formula & symmetry & system & theory & remark & ²⁹Si principal hyperfine coupling constant (smallest in magnitude) [MHz] & ²⁹Si hyperfine parameter A$_{2}$ (principal values ordered by magnitude) [MHz] & ²⁹Si HF tensor principal value A$_{ii}$ (largest in magnitude) [MHz] \\
\hline
c-silicon & - & $\mathrm{v_{Si}}$–$\mathrm{H_{i}}$, charge 0, spin 1/2, about Cs symmetry, nucleus: Si with 4 Si at 2.35 to 2.36 Å, 5.89 Å from the atom with the most spin & HSE06 hybrid DFT & the isotropic part lacks core polarization & -9.86 & -10.3 & -15.9 \\
beta-silicon nitride & #176 & $\mathrm{Y_{Si}}$, charge -2, spin 1/2, about Cs symmetry, nucleus: Si with 4 N at 1.65 to 1.81 Å, 2.9 Å from the atom with the most spin, mean of 2 alike & HSE06 hybrid DFT & this charge is never the stable one; the isotropic part lacks core polarization & 3.42 & 3.65 & -32.7 \\
4H-SiC & P63mc & F on C's site, 4H polytype, charge 0, spin 1/2, on the quasi-cubic site of C, about Cs symmetry, nucleus: Si with 4 C at 1.89 to 1.90 Å, 2.65 Å from the atom with the most spin, mean of 2 alike & HSE06 hybrid DFT & the isotropic part lacks core polarization & -9.92 & -10.1 & -15.0 \\
alpha-quartz silicon dioxide & #154 & $\mathrm{C_{Si}}$–$\mathrm{H_{i}}$, charge 0, spin 1/2, about C1 symmetry, nucleus: Si with 4 O at 1.61 to 1.65 Å, 2.66 Å from the atom with the most spin & HSE06 hybrid DFT & this charge is never the stable one; the isotropic part lacks core polarization & -8.66 & -8.86 & -13.9 \\